Simulation summary

formula  case  functional  remark  C 1s core-level binding energy (CLBE, from the surface's pre-adsorption vacuum level, aligned to one measured peak) [eV]
HfO2(001) (monoclinic, clean surface)  C atom (bonded to 3 H and C, and to Hf of the surface; one of 2 alike) of intact adsorbed ZnEt2, θ = 0.95 nm⁻²  PBEsol ΔSCF on r2SCAN+rVV10 geometries  its lab check passed, but had no case like this; the surface is metastable, as it has a lower form  290.57